Calculated properties

- α-cristobalite SiO2(101) with 4.9 single silanols per nm², band of the Hf-O stretch of OH bonded to Hf (the 3rd highest in wavenumber of 3 such; one mode per cell) at the reacting site after the step O-Hf(C5H5)(OH)2* + H2O → O-Hf(OH)3* + CpH (earlier: HfCp(NMe2)3 binds at O-H and loses NMe2 as HNMe2, then H2O replaces the grafted group's NMe2 with OH, releasing HNMe2 (twice)), 1.6 nm² cell: rev-vdW-DF2 (remark: not checked against measurements; the product may have lower forms; less sure, as it couples to atoms that were held) IR intensity per cell with the field normal to the surface 0.0 km/mol